DFT results

- Cd4At7Cl [P1]: PET-MAD-S 1.6 (machine-learned potential) transverse elastic wave velocity in the polycrystal 0.763 km s⁻¹, Debye temperature (elastic) 73.12 K
- tetragonal Y₆Cu₂ZnAg₃ [I4mm, tetragonal]: GGA-PBEsol transverse elastic wave velocity in the polycrystal 2.235 km s⁻¹, Debye temperature (elastic) 266.2 K
- La5ScAs2S [Cm]: r²SCAN transverse elastic wave velocity in the polycrystal 1.943 km s⁻¹, Debye temperature (elastic) 209.8 K
- monoclinic Be₂Cd₂Sn₃PbAs₈ [C2, monoclinic]: PET-OMAD-S (machine-learned potential) transverse elastic wave velocity in the polycrystal 2.119 km s⁻¹, Debye temperature (elastic) 240.8 K
- monoclinic Bi₃As₅Te₆ [Pm, monoclinic]: PET-OMat-S+D3(BJ) (machine-learned potential) transverse elastic wave velocity in the polycrystal 1.728 km s⁻¹, Debye temperature (elastic) 187.7 K
- monoclinic CoPd₂Se₄ [C2/m, monoclinic]: r²SCAN transverse elastic wave velocity in the polycrystal 2.020 km s⁻¹, Debye temperature (elastic) 257.8 K
- CoPd4Ni3 [P3m1]: GGA-PBEsol transverse elastic wave velocity in the polycrystal 2.602 km s⁻¹, Debye temperature (elastic) 373.1 K
- monoclinic Mn₆In₃GaAl₂ [Cm, monoclinic]: MACE-MPA-0 (machine-learned potential) (remark: doubtful: it relaxed to a cell whose proportions differ from the given one's by over 8%) transverse elastic wave velocity in the polycrystal 2.204 km s⁻¹, Debye temperature (elastic) 295.3 K
- monoclinic RhAsP [P2₁, monoclinic]: GGA-PBEsol transverse elastic wave velocity in the polycrystal 3.697 km s⁻¹, Debye temperature (elastic) 485.7 K
- monoclinic Mn₄AlFeCo₂C₈ [C2, monoclinic]: MACE-MPA-0 (machine-learned potential) transverse elastic wave velocity in the polycrystal 1.842 km s⁻¹, Debye temperature (elastic) 293.4 K
- monoclinic Ni₈CuAu₂ [C2/m, monoclinic]: PET-OMat-S (machine-learned potential) transverse elastic wave velocity in the polycrystal 2.333 km s⁻¹, Debye temperature (elastic) 339.2 K
- monoclinic MgCdZn₄S₆ [Cm, monoclinic]: MACE-MPA-0 (machine-learned potential) transverse elastic wave velocity in the polycrystal 2.646 km s⁻¹, Debye temperature (elastic) 316.7 K
- monoclinic Ni₃Co₂Pt [Pm, monoclinic]: PET-OMat-S (machine-learned potential) transverse elastic wave velocity in the polycrystal 2.821 km s⁻¹, Debye temperature (elastic) 412.1 K
- Hf3Zr4Sc5Co2Bi4 [Amm2]: MACE-MPA-0 (machine-learned potential) transverse elastic wave velocity in the polycrystal 2.255 km s⁻¹, Debye temperature (elastic) 267.5 K
- tetragonal Y₆Au₄AlGa [I4/mmm, tetragonal]: r²SCAN transverse elastic wave velocity in the polycrystal 2.052 km s⁻¹, Debye temperature (elastic) 239.8 K
- orthorhombic Y₃Cu₄SiGe₃ [Imm2, orthorhombic]: SevenNet-0 (machine-learned potential) transverse elastic wave velocity in the polycrystal 2.375 km s⁻¹, Debye temperature (elastic) 305.0 K
- Cu4Rh2Al9 [R3]: PET-OMat-S (machine-learned potential) transverse elastic wave velocity in the polycrystal 3.572 km s⁻¹, Debye temperature (elastic) 477.2 K
- orthorhombic Ir₆Rh₆Ti₃Al [Fmm2, orthorhombic]: PET-OMAD-S (machine-learned potential) transverse elastic wave velocity in the polycrystal 3.163 km s⁻¹, Debye temperature (elastic) 436.6 K
- orthorhombic Cs₃KRb₂S₆ [Imm2, orthorhombic]: MACE-MPA-0 (machine-learned potential) transverse elastic wave velocity in the polycrystal 1.399 km s⁻¹, Debye temperature (elastic) 136.1 K
- Mg4HgPbSe4Te2 [Cm]: GGA-PBEsol transverse elastic wave velocity in the polycrystal 1.397 km s⁻¹, Debye temperature (elastic) 150.8 K
- Lu4SeS3 [Pm-3m]: PET-MAD-S 1.6 (machine-learned potential) transverse elastic wave velocity in the polycrystal 2.341 km s⁻¹, Debye temperature (elastic) 286.3 K
- orthorhombic Cu₄CaCdSi₂Te₈ [Amm2, orthorhombic]: PET-OMat-S (machine-learned potential) transverse elastic wave velocity in the polycrystal 1.440 km s⁻¹, Debye temperature (elastic) 156.9 K
- HfZrIrW3 [R3m]: GGA-PBEsol transverse elastic wave velocity in the polycrystal 2.332 km s⁻¹, Debye temperature (elastic) 300.0 K
- orthorhombic La₂Y₂PtCu₃ [Pmm2, orthorhombic]: MACE-MPA-0 (machine-learned potential) transverse elastic wave velocity in the polycrystal 1.627 km s⁻¹, Debye temperature (elastic) 189.7 K